- ordered In0.75Ga0.25Te0.25Se0.25S0.5 (space group No. 6), (1+1) SL: HSE06 hybrid DFT calculated E_gap 1.43 eV